First-principles data

Crystal & Space group & System & Method & Result \\
\hline
NbMo3 & P4/mmm & neutral Mo vacancy (next to 8 Mo), 32-atom cell & MS-B86bl & mean density of states in a window of roughly ±0.4 eV centred on EF 0.674 states/eV per atom \\
L21 TaCo₂Al & - & cobalt-site antimony (Sb_Co), 1 in 16 & AM05 & mean density of states in a window of roughly ±0.4 eV centred on EF 0.731 states/eV per atom; spin polarization ratio near the Fermi energy -22.22 %; net spin magnetization integrated over the cell 12.39 Bohr magnetons; maximum local spin moment 0.904 Bohr magnetons \\
trigonal CoAuCuSn₃ & P3̄m1 & - & OFR2 & mean density of states in a window of roughly ±0.4 eV centred on EF 0.512 states/eV per atom \\
monoclinic Hf₃CoSi₃ & C2/m & - & PBEsol & mean density of states in a window of roughly ±0.4 eV centred on EF 0.505 states/eV per atom \\